At the DFT (PBEsol) level, CaBi2NbO6 in R3 shows a reflectance (589 nm) of 17.00 %, a n(589 nm) of 2.304, an extinction coefficient at 589 nm of 0.434, a n(193 nm) of 1.817 and an extinction coefficient at 193 nm of 1.807.